Computed values

## Al3Sc in Pm-3m, no. 221, Cu solute atom at an Sc lattice site, coherent TB on (111),, reflection twin boundary, value at this site minus that at its bulk site
r²SCAN (VASP) results
remark: not checked against measurements; the reference site may not be converged
site energy at 0.0 Å from the fault center with 12 Al neighbors: -0.168 eV
site energy at 2.3 Å from the fault center with 12 Al neighbors: -0.187 eV
site energy at 4.7 Å from the fault center with 12 Al neighbors: 0.039 eV

## an adlayer of CN on Al/Ru-terminated RuAl(110), 1.01 nm² cell
optB88-vdW//rev-vdW-DF2 results
remark: not checked against measurements; at best metastable in rev-vdW-DF2; a forced packing, past saturation
coverage-dependent average formation energy per adsorbate, θ = 13.8 nm⁻², relative to CH4, NH3 and H2 in the gas phase: 3.23 eV